DFT results

harmonic transition-state theory on RPBE//rev-vdW-DF2 run on the reaction N2O* → NO* + N* on Ru(0001) precovered with 1.9 (EtCp) per nm², 1.59 nm² cell finished: log10(k_f/s⁻¹) at 200 °C = 11.7, log10(k_f/s⁻¹) at 300 °C = 11.9, log10(k_f/s⁻¹) at 400 °C = 12.1, log10 of the reverse reaction rate per site in s⁻¹ at unit coverages and 300 °C = -11.1, decadic logarithm of the reactive sticking coefficient at 300 °C in the absence of blocking by the layer = -4.1